Computed values

At the DD-PBE0 on HSE06 geometries level, a molybdenum–fluorine defect pair (Mo_{In}–F_{i}) in bixbyite In2O3 in Ia-3, cubic (charge +1, spin 1/2, on the In site with 6 O at a mean 2.19 Å, about C1 symmetry, nucleus: In with 6 O at 2.17 to 2.31 Å, 3.75 Å from the atom with the most spin) shows an e²Qq/h of ¹¹⁵In of 180 MHz and a local spin population from Voronoi analysis of 0.004 electrons.